- CdZn3O4 (Pm), +3% biaxial strain in the (001) plane: GGA-PBE strain energy E_s 11.21 meV/atom, average in-plane stress (σ_xx + σ_yy)/2 (tensile > 0) 4.526 GPa
- Pd1 Pt3 Si4 (Pm), uniaxially strained by +0.75% along [100]: PET-OMAD-S (machine-learned potential) strain energy E_s 0.365 meV/atom, applied uniaxial stress (σ > 0 for tension) 1.044 GPa